DFT results

Nb$_{3}$VAu$_{2}$ (C2/m, no. 12) / r2SCAN / volume 16.9 Å³/atom
vanadium(II) oxide (F$\bar{4}$3m, no. 216) / PBEsol (remark: not the ground state; doubtful) / formation enthalpy -1.65 eV per atom [experimental value: VO (face-centred cubic, Fm-3m): formation enthalpy = -431.8 kJ/mol (298 K)]
Fe$_{7}$Co$_{2}$ (P$\bar{3}$m1, no. 164), +1% biaxial strain in the (0001) plane / optPBE-vdW / net magnetization 2.34 μB/atom
AgCuIn$_{2}$Te$_{4}$ (I$\bar{4}$, no. 82) / r2SCAN / volume 32.1 Å³/atom
CdZn$_{5}$S$_{5}$Se (P3m1, no. 156) / HSE06 (remark: doubtful: it includes the strain energy of another functional's geometry) / formation enthalpy -0.87 eV per atom
Rb$_{2}$NaZnF$_{6}$ (I4/mmm, no. 139), on the lattice of K2NaZnF6 / PET-MAD-S 1.6 (machine-learned potential) / Voigt–Reuss–Hill shear modulus 28.46 GPa / Hill-averaged Young's modulus 74.10 GPa / polycrystalline Poisson's ratio ν (Hill average) 0.302 / longitudinal sound velocity v$_{l}$ (polycrystalline) 4.744 km/s / isotropic aggregate V$_{S}$ 2.528 km/s / θ$_{D}$ from the mean sound velocity 349.6 K
SrCuSb (P63/mmc) / PET-MAD-S 1.6 (machine-learned potential) / volume 26.1 Å³/atom
FeRu$_{2}$Rh (I$\bar{4}$m2, no. 119) / LDA (remark: not the ground state) / net magnetization 0.00 μB/atom
Lu$_{2}$Cu$_{2}$SrPbS$_{6}$ (Amm2, no. 38) / PBEsol (remark: without LO-TO splitting) / highest optical phonon frequency at Γ 305 cm⁻¹
C$_{10}$H$_{12}$N$_{2}$O$_{8}$Te$_{2}$ (P$\bar{1}$, no. 2) / MS2 / electron effective mass 2.20 m0
Ir$_{8}$Ni (I4/mmm, no. 139), +1.5% uniaxial strain along [100], other dimensions held / HSEsol+SOC / electronic density of states near the Fermi level (within about 0.2 eV) 0.868 states/eV per atom
In4SiO8 (C2/m) / HSE06 / theoretical bandgap 2.79 eV
NaTlGeF$_{6}$ (F$\bar{4}$3m, no. 216) / PBEsol / B$_{0}$ 36 GPa
GaAl7Sb2As6 (Pm) / r2SCAN / formation enthalpy -0.50 eV per atom
potassium metaniobate (P4mm, no. 99), +5.4% shear strain between [110] and [001] / vdW-DF2 / strain-induced change in total energy 7.218 meV/atom / shear stress τ 3.723 GPa
ordered Sn$_{0.25}$Ge$_{0.5}$Si$_{0.25}$S$_{2}$ (P$\bar{4}$, no. 81) / HSE06 / theoretical min. direct gap 3.484 eV / median of the energy distribution of optical transitions 6.688 eV